According to r2SCAN+D3(BJ), a (10-10)-oriented surface of Mg<sub>2</sub>LaAu<sub>4</sub>Zn (#166) (6.5 Å thick) has a density of electronic states g(E) within roughly 0.2 eV on either side of the Fermi level of 0.381 states/eV per atom.
At the GGA-PBEsol level, TiV<sub>3</sub>C<sub>2</sub>P<sub>2</sub> (#156) shows a density of electronic states g(E) within roughly 0.2 eV on either side of the Fermi level of 0.356 states/eV per atom, a shear modulus (VRH average) of 160.0 GPa, a modulus of elasticity (Hill average) of 390.5 GPa, a c<sub>11</sub> of 390.3 GPa, a c<sub>12</sub> of 118.5 GPa and a c<sub>13</sub> of 168.1 GPa.
At the vdW-DF2 level, SrAg<sub>2</sub>GaSi (#107) shows a density of electronic states g(E) within roughly 0.2 eV on either side of the Fermi level of 0.368 states/eV per atom.
According to MS1, a (101)-oriented surface of Y<sub>2</sub>ScRh<sub>3</sub> (#123) (9.4 Å thick) (remark: doubtful) has a density of electronic states g(E) within roughly 0.2 eV on either side of the Fermi level of 0.527 states/eV per atom.
At the GGA-PBEsol level, IrRhAl<sub>4</sub> (#12) shows a density of electronic states g(E) within roughly 0.2 eV on either side of the Fermi level of 0.218 states/eV per atom, a shear modulus (VRH average) of 109.5 GPa, a modulus of elasticity (Hill average) of 273.3 GPa, a Poisson's ratio ν<sub>H</sub> in the Hill approximation of 0.248, a longitudinal wave speed c<sub>L</sub> in a polycrystal of 6.386 km/s and a v<sub>t</sub> (polycrystal) of 3.697 km/s.
According to AM05, a (110) film of Pd4AuCu (about 12 Å thick, with Cd for the outermost Au) has a density of electronic states g(E) within roughly 0.2 eV on either side of the Fermi level of 1.215 states/eV per atom.
According to LDA, the (11-20) surface of Ni2CuIn2 (P3m1) (4.2 Å film) has a density of electronic states g(E) within roughly 0.2 eV on either side of the Fermi level of 0.687 states/eV per atom.
At the HSE06 level, a (001)-oriented surface of Pt<sub>6</sub>AuCu<sub>5</sub> (#71) (11.6 Å thick) (remark: doubtful) shows a density of electronic states g(E) within roughly 0.2 eV on either side of the Fermi level of 0.484 states/eV per atom.